Q: What does rev-vdW-DF2 give for cyclo-CH2CH2CH2CHCH adsorbed on Ru(10-11)?
A: The shortest bond from adsorbate C to surface Ru is 2.15 Å, the shortest bond from adsorbate H to surface Ru is 1.94 Å, the longest C-H bond length within the adsorbate is 1.16 Å and the longest C-C bond length within the adsorbate is 1.54 Å.

Task: estimate the rev-vdW-DF2 result for the cyclo[C(CCH2)CCHCHCH] ring on the Ru/Si termination of CsCl-type RuSi(110).
Answer: shortest bond from adsorbate C to surface Ru 2.21 Å, shortest bond from adsorbate C to surface Si 1.85 Å and longest C-C bond length within the adsorbate 1.47 Å